Calculated properties

compound & symmetry & system & functional & mean distance to the nearest neighbour [Å] & distance between the film's outermost nuclei [Å] & shortest distance between two atoms [Å] \\
\hline
RhSn$_{2}$ & Fm$\bar{3}$m & (311) slab, 11.4 Å film & r2SCAN & 2.675 & 10.33 & 2.608 \\
Pd7Cu5 & C2/m & (100) surface, 10.8 Å film & r2SCAN & 2.532 & 9.468 & 2.482 \\
L12 MnNi3 & Pm-3m & (311) surface, 5.3 Å film & PBEsol & 2.397 & 4.222 & 2.371 \\
TiPtGa & P6$_{3}$/mmc & (11$\bar{2}$0) slab, 6.5 Å film & r2SCAN & 2.609 & 4.894 & 2.493 \\